alpha-Ga2O3, silicon interstitial (Si_i), defect charge +4, conc. 1E20 cm-3, temp. 300 K, relaxation-time approx., w/o free-carrier scattering by r²SCAN + T-matrix and Boltzmann transport (remark: this method missed its lab check on dopants that give free carriers; the defect's scattering is probably a little low) => ν at 50% cumulative κL 2.2 THz, phonon MFP Λ at κ_cum/κL = 50% 67 nm